free-standing (-111) slab of monoclinic (P21/c) HfO2 with 6 cation layers, 2×1 cell, bare, doped with 1 Si for Hf per 87 Å² cell, dopants in the second cation layer by r2SCAN+rVV10 (remark: not checked against measurements) → energy of solution of silicon from α-cristobalite, releasing monoclinic HfO2 2.159 eV per Si, doping-induced change in the vacuum level difference (dopant-side surface minus opposite surface) -0.05 eV